Computed values

crystal  symmetry  system  theory  lowest zone-center optical phonon frequency (negative if imaginary) [cm⁻¹]
Al2TeSe  R3m  -  PET-OMat-S+D3(BJ) (machine-learned potential)  42.06
In3PAs2  P3m1  +1% uniaxial strain along [0001]  PBE  38.14
fluorite-type CoSi2  -  -3% uniaxial strain along [110]  GFN1-xTB (tight binding)  297.7
MgHg2S3  P3m1  -  SevenNet-l3i5 (machine-learned potential)  24.85